Calculated properties

PBE0-D3(BJ)//ωB97X-D3(BJ) predicts that the gas-phase ligand exchange Ru(C2H5)Cp(CO)2 + SiH2I2 → RuCpI(CO)2 + SiH2ICH2CH3 (remark: not checked against measurements) has a heat of reaction ΔH at 298 K of -71.3 kJ/mol.
r2SCAN+rVV10 gives the etch step *ZnF + HF(g) → *ZnF-F + H (on 1 O), where F is shared with Zn and Zn (HF splitting its H-F bond) on fluorinated wurtzite ZnO(10$\bar{1}$0) with 11.9 F per nm² (one Zn whose initial neighbour distances are O 1.88, O 1.93, O 1.99, F 2.05 Å, in a 1.34 nm² cell) (remark: the saddle covers only a later part of the step; the surface is metastable, as it has a lower form) a change Δp in the outward component of the cell's electric dipole moment from the starting surface to the activated complex of 0.05 e Å.
TASK predicts that an O vacancy near the o-HfO$_2$(100)/a-Al$_2$O$_3$ interface (0.1 Å into orthorhombic HfO$_2$ from interface 2, site bonded to 1 Al + 2 Hf) (remark: one site in one model; includes a wider rearrangement of the stack; the same calculation in HSE06 missed its lab check) has a U_eff (q = -1) of -0.08 eV.
HSE06+rVV10 on r2SCAN+rVV10 geometries predicts that one Pb atom on a free-standing octahedral (1T) HfS$_2$ monolayer missing one S atom from the upper face and a nearest S atom from the lower face (adsorption geometry, 46-atom sheet under periodic boundary conditions) (remark: the spin state depends on the k-mesh) has a HOMO energy relative to the vacuum level on the atom's side of -4.79 eV and a lowest unoccupied eigenvalue aligned to the electrostatic vacuum potential on the atom's side of -4.51 eV.
r²SCAN gives an O atom (bonded to 3 In and 1 Zn; 2.71 Å from the defect) at an O vacancy (charge 0; the missing O was bonded to 2 In and 2 Zn; nearest metals In at 1.6 Å, In at 1.9 Å, Zn at 2.3 Å, Zn at 2.7 Å and Zn at 2.9 Å) in amorphous mixed oxide of indium, gallium and zinc in the atomic proportions 5:1:6 (remark: such values missed their lab check; a learned potential made the glass; the sign means little, as η is near 1) a ¹⁷O quadrupole coupling constant (C_Q) of 1.25 MHz and an electric field gradient asymmetry parameter of 0.91.
HISS predicts that Al on Ga's site near the interface of amorphous Al2O3 on amorphous InGaZnO4 (1.1 Å into the amorphous InGaZnO4 from interface 1, at a site bonded to 4 O, Fermi level at the VBM of amorphous InGaZnO4, against fcc Al and α-Ga) (remark: one site in one model; a hybrid's energy for a metal is a doubtful reference; not checked against measurements) has an E$_{form}$(q = +1) of -4.40 eV and an E$_{form}$(q = 0) of -2.85 eV.
DD-PBE0 on HSE06 geometries predicts that Mg on Si's site next to interstitial C in 4H-SiC (P63mc) (4H polytype, charge -1, spin 1/2, on the quasi-cubic site of Si, about Cs symmetry, nucleus: Mg with 5 C at 2.05 to 2.22 Å, part of the defect, 2.22 Å from the atom with the most spin) has an e²qQ/h for ²⁵Mg of 16.8 MHz and a net unpaired spin inside the atomic Voronoi polyhedron of 0.001 electrons.
harmonic transition-state theory on optB88-vdW//rev-vdW-DF2 gives the reaction Ir(Me-amd)(CO)2* → Ir(Me-amd)(CO)* + CO* on Ir(111) precovered with 5.6 NH per nm² (1.61 nm² cell, Me-amd: N,N'-dimethylacetamidinate) (remark: the same calculation in rev-vdW-DF2 missed its lab check on clean surfaces' barriers; the layer has a lower arrangement that the search missed; the saddle has no imaginary mode on a rigid slab; the layer rearranges into a higher form than its reference, and a lower one may exist; the search may have missed a lower arrangement of the layer; may be too fast, as any rise to the separated fragments isn't counted) a log10 of the forward rate constant in s⁻¹ at 200 °C of 6.3, a log10 of the forward rate constant in s⁻¹ at 300 °C of 7.5, a log10 of the forward rate constant in s⁻¹ at 400 °C of 8.3 and a base-10 logarithm of the reaction probability per incident gas molecule at 300 °C, if not blocked by the layer of 0.0.